Relaxed structures from a DFT study of these cases:
- MoO2Cl2 adsorbed on a full inhibitor layer of butanethiol (bound by BuSH → C4H9S* + ½ H2; 5.6 per nm²) on bare Cu(110)
- the reaction MoO2Cl2 → MoO2Cl* + Cl* at a full inhibitor layer of butanethiol (bound by BuSH → C4H9S* + ½ H2; 5.6 per nm²) on bare Cu(110)
- the reaction [C4H9S]* + MoO2Cl2 → Cl* + [C4H9S]MoO2Cl at a full inhibitor layer of butanethiol (bound by BuSH → C4H9S* + ½ H2; 5.6 per nm²) on bare Cu(110)
- MoO2Cl2 adsorbed on a full inhibitor layer of butanethiol (bound by BuSH → C4H9S* + ½ H2; 5.6 per nm²), less one molecule per cell, on bare Cu(110)
- the reaction [C4H9S]* + MoO2Cl2 → Cl* + [C4H9S]MoO2Cl at a full inhibitor layer of butanethiol (bound by BuSH → C4H9S* + ½ H2; 5.6 per nm²), less one molecule per cell, on bare Cu(110)
- the reaction MoO2Cl2 → MoO2Cl2* (between the inhibitors) at a full inhibitor layer of butanethiol (bound by BuSH → C4H9S* + ½ H2; 5.6 per nm²), less one molecule per cell, on bare Cu(110)

They can include metastable forms and reference structures, such as a clean host or a free molecule. Learned potentials proposed many of the starting structures, and made any amorphous part.

A slab (C20Cl2Cu72H45MoO2S5), relaxed in r2SCAN+rVV10 with the first 24 atoms held:
147
Lattice="10.07 0 0 0 10.6809 0 0 0 27.5" pbc="T T F"
Cu 1.259 1.78 6
Cu 3.776 1.78 6
Cu 6.294 1.78 6
Cu 8.811 1.78 6
Cu 1.259 5.34 6
Cu 3.776 5.34 6
Cu 6.294 5.34 6
Cu 8.811 5.34 6
Cu 1.259 8.901 6
Cu 3.776 8.901 6
Cu 6.294 8.901 6
Cu 8.811 8.901 6
Cu 0 0 7.259
Cu 2.518 0 7.259
Cu 5.035 0 7.259
Cu 7.552 0 7.259
Cu 0 3.56 7.259
Cu 2.518 3.56 7.259
Cu 5.035 3.56 7.259
Cu 7.552 3.56 7.259
Cu 0 7.121 7.259
Cu 2.518 7.121 7.259
Cu 5.035 7.121 7.259
Cu 7.552 7.121 7.259
Cu 1.255 1.792 8.484
Cu 3.781 1.789 8.493
Cu 6.292 1.797 8.505
Cu 8.811 1.792 8.482
Cu 1.261 5.329 8.494
Cu 3.775 5.34 8.505
Cu 6.296 5.328 8.505
Cu 8.809 5.33 8.509
Cu 1.261 8.894 8.467
Cu 3.775 8.897 8.484
Cu 6.3 8.894 8.475
Cu 8.805 8.903 8.488
Cu 2.517 0.003 9.727
Cu 0.009 0.012 9.759
Cu 5.04 0.004 9.773
Cu 7.544 0.026 9.773
Cu 0.005 3.557 9.788
Cu 2.529 3.561 9.784
Cu 5.023 3.575 9.788
Cu 7.54 3.56 9.833
Cu 2.508 7.101 9.783
Cu 5.038 7.098 9.762
Cu 7.577 7.098 9.82
Cu 10.063 7.097 9.758
Cu 1.223 8.875 10.927
Cu 6.322 8.881 10.92
Cu 3.795 1.728 11.045
Cu 1.293 1.792 10.985
Cu 8.793 1.78 10.956
Cu 1.23 5.315 11.015
Cu 8.797 5.278 11.037
Cu 6.32 5.367 11.023
Cu 3.797 8.867 10.957
Cu 8.824 8.937 10.975
Cu 6.274 1.798 11.051
Cu 3.736 5.373 11.075
Cu 2.502 3.551 12.23
Cu 4.981 3.633 12.233
Cu 5.03 7.133 12.213
Cu 10.025 7.128 12.222
Cu 2.57 10.618 12.161
Cu 0.066 0.045 12.279
Cu 7.63 0.064 12.325
Cu 10.021 3.462 12.33
Cu 2.443 7.204 12.308
Cu 5.091 10.596 12.251
Cu 7.458 3.515 12.476
Cu 7.496 7.352 12.465
S 8.771 5.765 13.521
S 1.439 9.185 13.518
S 9.068 1.631 13.574
S 6.587 9.25 13.625
O 2.398 6.283 14.042
O 5.26 6.49 14.036
H 4.522 1.513 14.176
Mo 3.903 5.39 14.18
S 5.836 3.532 14.287
Cl 2.225 3.312 14.415
H 6.164 1.235 14.784
C 5.283 1.876 14.875
H 3.38 8.886 14.898
H 0.899 1.228 14.978
C 2.399 9.321 15.108
C 9.899 1.152 15.168
H 9.646 0.099 15.301
H 0.216 5.333 15.321
C 9.392 5.958 15.253
H 9.706 6.999 15.343
H 2.527 10.39 15.297
H 8.127 8.771 15.389
C 7.231 9.397 15.359
H 7.535 10.437 15.499
H 1.64 7.553 16.041
H 8.009 4.562 16.119
H 7.451 6.218 16.149
H 9.841 3.01 16.235
H 5.84 7.979 16.198
C 4.74 1.898 16.294
C 8.342 5.592 16.28
C 1.719 8.621 16.265
C 9.496 1.979 16.365
H 3.923 2.62 16.359
H 0.701 9.01 16.393
C 6.224 8.983 16.411
H 5.365 9.662 16.374
H 4.297 0.911 16.486
H 8.405 2.014 16.451
Cl 3.919 5.332 16.556
H 6.266 3.149 17.131
H 6.544 1.424 17.359
C 5.77 2.201 17.37
H 3.514 8.394 17.398
C 0.033 1.377 17.633
H 1.126 1.405 17.552
C 2.513 8.802 17.554
H 9.826 0.317 17.689
C 8.899 5.75 17.692
H 9.789 5.118 17.799
H 9.252 6.778 17.83
H 7.675 8.296 17.837
C 6.857 9.023 17.802
H 2.633 9.872 17.765
H 7.318 10.006 17.962
H 1.777 7.032 18.551
H 7.565 4.356 18.675
H 6.974 6.012 18.653
C 1.863 8.104 18.739
C 5.141 2.287 18.752
H 4.413 3.1 18.788
C 7.873 5.4 18.76
H 5.369 7.777 18.769
C 9.655 2.086 18.903
H 9.954 3.135 18.896
H 0.858 8.496 18.926
C 5.864 8.739 18.92
H 4.621 1.358 19.005
H 8.567 2.052 19.005
H 5.088 9.507 18.955
H 5.888 2.47 19.528
H 2.449 8.239 19.65
H 0.019 1.621 19.79
H 8.271 5.551 19.765
H 6.359 8.716 19.892

A slab (C16ClCu72H36S4), relaxed in r2SCAN+rVV10 with the first 24 atoms held:
129
Lattice="10.07 0 0 0 10.6809 0 0 0 27.5" pbc="T T F"
Cu 1.259 1.78 6
Cu 3.776 1.78 6
Cu 6.294 1.78 6
Cu 8.811 1.78 6
Cu 1.259 5.34 6
Cu 3.776 5.34 6
Cu 6.294 5.34 6
Cu 8.811 5.34 6
Cu 1.259 8.901 6
Cu 3.776 8.901 6
Cu 6.294 8.901 6
Cu 8.811 8.901 6
Cu 0 0 7.259
Cu 2.518 0 7.259
Cu 5.035 0 7.259
Cu 7.552 0 7.259
Cu 0 3.56 7.259
Cu 2.518 3.56 7.259
Cu 5.035 3.56 7.259
Cu 7.552 3.56 7.259
Cu 0 7.121 7.259
Cu 2.518 7.121 7.259
Cu 5.035 7.121 7.259
Cu 7.552 7.121 7.259
Cu 1.259 8.902 8.448
Cu 1.26 1.801 8.509
Cu 3.776 1.784 8.514
Cu 6.294 1.792 8.507
Cu 8.812 1.795 8.496
Cu 1.257 5.313 8.501
Cu 3.775 5.328 8.503
Cu 6.293 5.322 8.504
Cu 8.811 5.322 8.477
Cu 3.776 8.911 8.481
Cu 6.295 8.91 8.456
Cu 8.809 8.907 8.48
Cu 2.511 7.102 9.741
Cu 2.508 0.026 9.771
Cu 5.045 0.033 9.774
Cu 7.56 0.044 9.8
Cu 10.055 0.038 9.755
Cu 5.024 3.547 9.776
Cu 0.01 3.551 9.831
Cu 2.536 3.552 9.822
Cu 7.547 3.557 9.795
Cu 0.001 7.1 9.764
Cu 5.031 7.109 9.75
Cu 7.554 7.095 9.751
Cu 1.195 8.915 10.859
Cu 3.765 8.9 10.914
Cu 6.322 8.89 10.868
Cu 8.805 1.815 11.04
Cu 1.27 5.358 11.038
Cu 6.258 5.375 11.018
Cu 8.852 5.374 10.953
Cu 8.804 8.88 10.954
Cu 3.767 1.711 11.137
Cu 1.27 1.759 11.065
Cu 6.308 1.778 11.107
Cu 3.763 5.396 11.094
Cu 5.038 3.573 12.165
Cu 2.488 7.219 12.207
Cu 4.992 7.202 12.24
Cu 4.999 10.578 12.245
Cu 2.553 3.571 12.273
Cu 7.566 3.694 12.264
Cu 7.492 7.178 12.302
Cu 10.055 7.184 12.341
Cu 2.471 10.513 12.256
Cu 10.049 10.625 12.253
Cu 0.017 3.586 12.378
Cu 7.484 10.516 12.369
S 8.464 5.519 13.532
S 6.119 8.89 13.497
S 1.398 8.701 13.584
S 8.793 1.188 13.65
Cl 1.466 3.527 14.23
H 5.713 5.448 14.646
H 6.352 3.816 14.69
C 6.36 4.777 15.227
C 7.771 5.326 15.239
H 1.135 6.26 15.171
C 9.402 0.74 15.34
H 0.403 0.955 15.34
C 6.61 9.005 15.282
H 2.857 8.087 15.389
C 1.787 8.296 15.355
H 7.532 8.427 15.382
H 6.847 10.059 15.445
H 9.257 10.346 15.472
H 7.815 6.306 15.72
H 8.465 4.661 15.759
C 0.981 7.11 15.846
H 9.982 7.35 15.8
H 5.214 7.513 15.946
H 1.587 9.201 15.935
H 4.261 3.147 16.045
H 3.708 4.809 16.036
H 4.648 9.169 16.107
H 8.863 2.617 16.195
C 5.527 8.527 16.224
H 7.6 1.405 16.317
C 8.685 1.556 16.399
C 4.341 4.099 16.576
C 5.785 4.58 16.625
H 0.786 4.625 17.061
H 6.406 3.864 17.175
H 5.848 5.525 17.18
H 2.442 6.504 17.3
C 1.365 6.703 17.267
H 3.923 3.965 17.576
C 0.606 5.467 17.736
C 5.984 8.547 17.68
C 9.149 1.23 17.815
H 9.599 5.654 17.758
H 6.851 7.885 17.796
H 0.164 1.371 17.876
H 6.333 9.554 17.935
H 8.963 0.17 18.026
H 1.187 7.538 17.954
H 4.541 7.108 18.42
H 4.01 8.783 18.542
C 4.877 8.125 18.636
H 8.661 3.158 18.671
H 0.911 5.167 18.741
H 7.372 1.961 18.825
C 8.457 2.099 18.856
H 5.209 8.153 19.675
H 8.795 1.867 19.868
